## Sr2CaPbTe4 (P2/m), +1.5% uniaxial strain along [001], other dimensions held
DFT-PBEsol results
static dielectric constant: 18

## Na5InO4 (C2/m)
DFT-PBEsol results
remark: doubtful
static dielectric constant: 7

## zircon-type LuVO4 (I41/amd), +2% uniaxial strain along [110], other dimensions held
DFT-r2SCAN results
static dielectric constant: 12

## NaAg2ScCl6 (R-3)
DFT-r2SCAN results
static dielectric constant: 10

## YBiO4 (C2/c)
DFT-PBEsol results
remark: doubtful
static dielectric constant: 21

## AlGa3GeO8 (Cm)
DFT-r2SCAN results
static dielectric constant: 10

## Ca3SeO6 (R-3)
DFT-PBEsol results
static dielectric constant: 15

## MgGa2Te4 (I-4)
DFT-PBEsol results
static dielectric constant: 12

## Ag2Al2SO3 (Pc)
DFT-PBEsol results
remark: doubtful
static dielectric constant: 11

## Sr4YSc7O16 (Pm), at 8 GPa
DFT-r2SCAN results
static dielectric constant: 16

## KAlTe2 (I-42d)
DFT-r2SCAN results
static dielectric constant: 10

## InAsO4 (Cmcm)
DFT-PBEsol results
static dielectric constant: 10

## HgCdC4N4S4 (I-4)
DFT-PBEsol results
static dielectric constant: 6

## MgBeZn2Te4 (P3m1)
DFT-r2SCAN results
static dielectric constant: 9

## RbKCa2Sb2 (P4mm)
DFT-r2SCAN results
static dielectric constant: 12

## Mg2Sc3AlO8 (R-3m)
DFT-PBEsol results
static dielectric constant: 13

## Rb6Cl2IBr3 (C2)
DFT-r2SCAN results
static dielectric constant: 5

## cubic CaGeO3 perovskite
DFT-PBEsol results
remark: doubtful: two programs disagree under PBEsol
static dielectric constant: 62
experiment: CaGeO3 (perovskite, Pnma): static permittivity = 25 (approximate, decompressed high-pressure phase, infrared reflectivity)

## LiAgF2 (P6_3/mmc)
DFT-PBEsol results
static dielectric constant: 13

## Sr2TiO3F2 (P4/nmm)
DFT-PBEsol results
static dielectric constant: 20

## Cu2GaBTe4 (I-4), +1% uniaxial strain along [100], other dimensions held
DFT-r2SCAN results
remark: doubtful
static dielectric constant: 13

## Ba2ZrTiO6 (Fm-3m)
DFT-r2SCAN results
remark: doubtful: two programs disagree under PBEsol
static dielectric constant: 126

## In2GaAl2P5 (I-4m2)
DFT-PBEsol results
static dielectric constant: 12

## SrHOBr (P63mc)
DFT-r2SCAN results
static dielectric constant: 6